InN(111) surface in F-43m; DFT (r2SCAN); surface formation energy: 2.17 J/m²
Rb2Pt(CN)4(10-3) surface in P2_1/c; r2SCAN+rVV10; surface formation energy: 0.23 J/m²
Cu2ZnSiTe2S2(120) surface in C2; DFT (r2SCAN); surface formation energy: 0.40 J/m²
LaPd2Al2(001) surface in P4/nmm; DFT (r2SCAN); surface formation energy: 1.31 J/m²
monoclinic double perovskite Sr2GdTaO6(010) surface; DFT (r2SCAN); surface formation energy: 1.20 J/m²
ZrReSi(10-11) surface in P-62m; DFT (r2SCAN); surface formation energy: 2.86 J/m²
Ge3SiO8(01-11) surface in P3_221; DFT (r2SCAN); surface formation energy: 1.59 J/m²
Hf5TaGe4(110) surface in P4/m; DFT (r2SCAN); surface formation energy: 2.03 J/m²
Zr5Si3B(21-30) surface in P6_3/mcm; DFT (r2SCAN); surface formation energy: 2.00 J/m²
FeB-type TiSi in Pnma, (110) surface; DFT (r2SCAN); surface formation energy: 1.91 J/m²
Zr4PdGa(110) surface in I422; DFT (r2SCAN); surface formation energy: 1.84 J/m²
C2N2S in Cmce, (113) surface; r2SCAN+rVV10 (remark: perhaps lowered by a distortion); surface formation energy: 0.12 J/m²